Calculated properties

crystal & symmetry & case & measured & method & computed smallest direct gap [eV] \\
\hline
PbSnSTe & Pmmn & (100) surface, 8.7 Å film & - & PBE & 0.458 \\
lithium gallium oxide & P4/mmm & (1 1 0)-oriented surface, 4.2 Å slab & bulk LiGaO2 (orthorhombic, Pna21): band gap 5.6 eV & PBE+D3(BJ) & 1.596 \\